{"formula": "CaRuGa", "sg": "P4/nmm", "xc": "r²SCAN", "reflectance (450 nm) [%]": 41, "reflectance (550 nm) [%]": 44, "reflectance (633 nm) [%]": 42, "reflectance (650 nm) [%]": 42}